Computed values

crystal & case & theory & remark & result \\
\hline
amorphous InGaZnO4 of low density (5.53 g/cm³) & 24 In atoms, defect-free, quenched sample 1 & r²SCAN & such values missed their lab check, which had only other elements; a learned potential made the glass & mean size of the quadrupole coupling C_Q of ¹¹⁵In (over all) 205 MHz; mean size of the quadrupole coupling C_Q of ¹¹⁵In (over the 11 bonded to 5 O) 226 MHz; mean size of the quadrupole coupling C_Q of ¹¹⁵In (over the 13 bonded to 6 O) 187 MHz \\
amorphous mixed oxide of indium, gallium and zinc in the atomic proportions 2:1:1 & 36 In atoms, non-defective cell, melt-quench realization 4 & r2SCAN with semicore states & such values missed their lab check, which had only other elements; a learned potential made the glass & mean size of the quadrupole coupling C_Q of ¹¹⁵In (over all) 229 MHz; mean size of the quadrupole coupling C_Q of ¹¹⁵In (over the 16 bonded to 5 O) 268 MHz; mean size of the quadrupole coupling C_Q of ¹¹⁵In (over the 20 bonded to 6 O) 197 MHz \\